Simulation summary

NbC [Fm-3m], interstitial F, another low site, F takes a site of C and pushes that atom out, F next to 6 Nb and 4 C, host C displaced off the lattice sites, 0.42 Å from the nearest ideal C site by RPBE on rescaled r2SCAN geometries (remark: not checked against measurements) -> energy relative to the most stable r2SCAN site (F with 6 Nb and 4 C neighbors, host C displaced off the lattice sites) excluding zero-point energy 0.16 eV
clean InAs(110) surface, etch step *AsH + HF(g) → F (on 1 In) + *AsH-H (HF splitting its H-F bond; once the site has reacted with 1 HF), periodic slab with a lateral area of 1.57 nm² by rev-vdW-DF2//r2SCAN+rVV10 (remark: not checked against measurements; a higher saddle may lie on the way; the product is barely a minimum; the saddle covers only a later part of the step; the saddle covers only part of the step) -> E_a,rev 0.03 eV
diffusion of the Si vacancy along the coincidence interface of C54 TiSi2(001) with N-terminated wurtzite AlN(000-1), 4:9 surface cell match, 0.1° rotation, AlN strained by 2.5% and 1.9%, a < b < c setting by DFT (r2SCAN) (remark: this method missed its lab check; an idealized interface) -> defect segregation energy, E_seg, from the TiSi2 bulk to the boundary (negative for attraction) -2.10 eV
the gas-phase dissociation Hf(NHMe)(NMe2)3⁻ → Hf(NMe2)3 + NHMe⁻ by ωB97M-V//ωB97X-D3(BJ) (remark: not checked against measurements; the ion is at best metastable) -> dissociation energy D_0 3.24 eV
decomposition of surface-bound SiH4 to surface-bound SiH3 and H on Mo(110) with 2.7 coadsorbed N(CH3)2 per nm², simulation cell of 1.12 nm² in the surface plane by RPBE//rev-vdW-DF2 (remark: the clean surface's value is doubtful) -> transition-state energy relative to that on the clean surface, both referenced to the gas phase 0.03 eV
fluorinated monoclinic HfO2(-111), with 18.3 F per nm², N atom (bonded to 2 C and Hf, and to Hf of the surface) of intact adsorbed Hf(NEtMe)4, coverage 0.76 per nm² by HSE06 ΔSCF on r2SCAN+rVV10 geometries (remark: its lab check passed, but had no case like this; the surface is metastable, as it has a lower form; a bond of the surface opens) -> N 1s core-level binding energy (CLBE, from the surface's pre-adsorption vacuum level, aligned to one measured peak) 405.23 eV
gaseous IrCp(CO)(NH3), name: ammine(carbonyl)(cyclopentadienyl)iridium by binary-encounter-Bethe (BEB) theory on G0W0 levels//ωB97X-D3(BJ) (remark: not checked against measurements) -> total EI cross section (50 eV) 27.0 Å², total EI cross section (70 eV) 28.1 Å², total EI cross section (100 eV) 27.1 Å², total EI cross section (200 eV) 21.5 Å², total EI cross section (500 eV) 12.6 Å², total EI cross section (1000 eV) 7.65 Å²
α-cristobalite SiO2(101) with a single-silanol density of 4.9 nm⁻², band of the O-H stretch of OH bonded to Al (2 modes per cell) at the reacting site before the step Al-O-H* + Hf(NMe2)4 → Al-O-Hf(NMe2)3* + HNMe2 (earlier: AlMe3 monomer binds at O-H and loses Me as CH4, then H2O replaces the grafted group's Me with OH, releasing CH4 (twice)), lateral cell size 1.6 nm² by DFT (PBEsol) (remark: such values missed their lab check in r2SCAN+rVV10) -> intensity-weighted ⟨ν̃_harm⟩ 3784 cm-1
amorphous SiO2 with one OH group to six Si (modelled as Si36O75H6), reaction Si-OH + HBr → Si-Br + H2O of one molecule with one Si-OH bond, at one 1.62 Å bond picked for a low product, with the attacked Si bonded to 4 O, and the leaving O to 1 H and 1 Si at an angle of 118° to the bond by r2SCAN+rVV10 (remark: barely checked against measurements; the glass is a bond-switching model; probably about 0.2 eV too low, to judge by coupled cluster on molecules) -> TS energy (relative to the isolated molecule and bare glass) 0.75 eV, activation energy relative to the molecule's lowest-energy state next to the bond 1.31 eV
vapor-phase conversion of RuOF4 and Zn(C2H5)2 into RuO(C2H5)F3 and Zn(C2H5)F by exchange of ligands by transition-state theory with Eckart tunneling on r2SCAN-D4//ωB97X-D3(BJ) (ωB97X-V for some structures) (remark: not checked against measurements; a lower saddle may exist; overstated, as the saddle lies below the reactants) -> log10(k_∞/cm³ molecule⁻¹ s⁻¹) at 100 °C -10.7, log10(k_∞/cm³ molecule⁻¹ s⁻¹) at 200 °C -11.6, log10(k_∞/cm³ molecule⁻¹ s⁻¹) at 300 °C -12.2, log10(k_∞/cm³ molecule⁻¹ s⁻¹) at 400 °C -12.6
interstitial F at the coincidence interface of tetragonal MoSi2(110) with two sheets of graphene, one solute atom per 0.71 nm², matched at 4:13 surface cells, rotated by 13.9°, graphene strained by 2.1% and 1.8% by r2SCAN+rVV10 (remark: not checked against measurements; an idealized interface, with no sites tried inside the graphene) -> free-surface segregation energy from an interstitial site in bulk MoSi2 (negative if bound) (solute on the graphene fracture surface) -3.08 eV
4H-SiC [P63mc], Mg on Si's site next to interstitial F, 4H polytype, charge 0, spin 1/2, on the quasi-cubic site of Si, about Cs symmetry, nucleus: C with 4 Si at 1.87 to 1.90 Å, 2.8 Å from the atom with the most spin, mean of 2 alike by DD-PBE0 on HSE06 geometries -> ¹³C Fermi contact term a 11.7 MHz, b(¹³C) (where A∥ = a + 2b) 5.73 MHz, site spin magnetisation (Voronoi-cell integration) 0.049 electrons
O vacancy near the interface of Hf0.5Zr0.5O2 on SiO2 on Si(001), in amorphous Hf0.5Zr0.5O2, 1.7 Å from the first SiO2/Hf0.5Zr0.5O2 interface (interface 2), site coordinated by 3 Hf by hybrid DFT (HSE06) (remark: one site in one model; a metastable level; not converged with the cell's size; a lower structure may be missing; this method missed its lab check; includes rebonding) -> ε_vert(+2→+1) − E_V(Si) 2.08 eV, Franck-Condon relaxation energy in charge state +1 after the vertical transition from +2 1.36 eV, ΔQ (+2/+1) 9.3 amu^½ Å
Ir interstitial in amorphous SiBCN with an H content of 8%, cell average, taking the minimum-energy configuration from each cell by HSE06 on r2SCAN geometries (remark: not checked against measurements; the glass is a bond-switching model; the guest binds to a flaw of the glass in some cells; an electronic state is unsure; a charge between them is left out, as it didn't stay on the guest) -> (+/-) level relative to the valence band maximum 1.54 eV
H elimination from adsorbed SiH2Cl2 to adsorbed SiHCl2 on Si-terminated IrSi(011) (lattice axes b < a < c) carrying 8.9 Cl/nm², simulation cell of 1.57 nm² in the surface plane by harmonic transition-state theory on RPBE//rev-vdW-DF2 (remark: the reactant is unbound in this method, so this means little) -> log10(k_f/s⁻¹) at 200 °C -9.2, log10(k_f/s⁻¹) at 300 °C -5.7, log10(k_f/s⁻¹) at 400 °C -3.2
amorphous Ga-Zn oxide (Ga:Zn = 2:1), Ga atom (bonded to 6 O; 3.76 Å from the defect) at an O vacancy (charge +2; the missing O was bonded to 2 Ga and 2 Zn; nearest metals Ga at 2.2 Å, Zn at 2.4 Å, Ga at 2.4 Å, Zn at 2.7 Å and Zn at 2.8 Å) by HSE06 on r2SCAN geometries (remark: such values missed their lab check; a learned potential made the glass) -> C_Q (e²qQ/h) of ⁷¹Ga 13.3 MHz
bare GaN(10-10), ordered monolayer of the thiol C6H6S (R-SH → RS* + H*, R = phenyl, H* on a surface anion), 4.06 molecules per nm², 2 per cell by rev-vdW-DF2 -> average number of molecule–surface bonds 1.5 per molecule, average S–Ga bond length (molecule–surface) 2.42 angstrom
solid Zr(C6H6NO)2(OiPr)2 (C6H6NO has SMILES Cc1cccc([O-])n1), molecular crystal, space group P21/c, 8 formula units per primitive cell, hypothetical packing copied from the Ti analogue by rev-vdW-DF2 (remark: this method missed its lab check on differences between like compounds; this functional's sublimation energies depend on the pseudopotentials) -> static sublimation energy without vibrational contributions 132.2 kJ/mol, Δ_subH at 298 K (approximated by static Δ_subE − 2RT) 127.3 kJ/mol, static sublimation energy without molecular relaxation 142.8 kJ/mol, negative of the intramolecular strain energy in the crystal -10.6 kJ/mol
NiSi [#62], C bound to the Si vacancy, C coordinated by 5 Ni, vacancy formation energy included, C from CH4 releasing H2, removed Si referenced to elemental Si by r2SCAN+rVV10 on rescaled r2SCAN geometries (remark: not checked against measurements) -> solution energy E_sol excluding zero-point energy 4.59 eV, heat of solution with the ZPE correction calculated in r2SCAN 4.00 eV
substitutional Cu on the Ti site at the Σ5 (210)/[001] STGB of rock-salt TiN, most favorable segregation site, 1 solute per 0.80 nm² by DFT (r2SCAN) -> r_min(Cu–N) measured from the solute 1.86 angstrom, r_min(Cu–Ti) measured from the solute 2.53 angstrom, atoms-in-molecules (AIM) charge of the Cu solute atom -0.20 e, Voronoi atomic volume of segregated Cu 14.7 Å³
cubic InP [#216], complex formed by an In vacancy and P on the In site (VIn–PIn), charge 0, spin 1/2, about Cs symmetry, nucleus: P with 4 P at 2.18 to 2.27 Å, part of the defect, 6.6 Å from the atom with the most spin by PBEsol on HSE06 geometries (remark: a lower, rearranged state exists; the isotropic part lacks core polarization; in a test radical the isotropic part was over 25% off the all-electron value) -> ³¹P Fermi contact hyperfine constant -3.45 MHz, dipolar ³¹P hyperfine coupling T (A∥ = A_iso + 2T) 0.33 MHz
ordered In0.5Al0.5P [#115], substitutional Ir impurity at the In site (IrIn) by G0W0 from r2SCAN + r2SCAN relaxation energies (remark: spin-orbit coupling matters here, and is left out; less sure for a partly filled d or f shell; not converged with the cell's size; not checked against measurements) -> (+/0) level relative to the valence band maximum 0.92 eV, (0/-) level relative to the valence band maximum 1.47 eV
Al3Ta [#139], D022, uniaxial [001] tension under a fixed hydrostatic pressure of 4 GPa, all other stress components relaxed, stress and strain taken as increments from the hydrostatic state by DFT (r2SCAN) (remark: past the first instability in r2SCAN) -> d(Ta–Al) of the most stretched bond at tensile strain ε = 32.5% 3.349 angstrom
SnS-type single-layer SnSiSeTe (top sublayer Si + Te, bottom sublayer Sn + Se), with no polar displacement, on the polar form's lattice by DFT (PBEsol) (remark: not checked against measurements; the gap closes, so it's sensitive to the k-mesh) -> energy referenced to the polar state 17.03 meV per 4-atom cell